Calculated properties

With r2SCAN+rVV10, we obtain for brookite GeO2 (stress-free, space group Pbca) (remark: not checked against measurements; the brookite cell's phonons weren't tested) a mean bond distance around Ge of 1.886 Å and an effective coordination number of Ge of 6.